First-principles data

Within GGA-PBEsol, MgYAuGa [F-43m] (+1% uniaxial strain along [110]) is found to have a lowest Γ-point phonon frequency excluding acoustic modes (imaginary reported as negative) of 84.72 cm⁻¹.
Within SevenNet-0 (machine-learned potential), PtAuAgIn [P42/mmc] is found to have a lowest Γ-point phonon frequency excluding acoustic modes (imaginary reported as negative) of 48.40 cm⁻¹.
Within GGA-PBEsol, AlNbO4 (aluminum niobate) [Cmmm] (-1.5% uniaxial strain along [100]) is found to have a lowest Γ-point phonon frequency excluding acoustic modes (imaginary reported as negative) of -96.29 cm⁻¹.
Within PET-MAD-S 1.6 (machine-learned potential), Pt2HfSc2 [P-3m1] is found to have a lowest Γ-point phonon frequency excluding acoustic modes (imaginary reported as negative) of 105.2 cm⁻¹.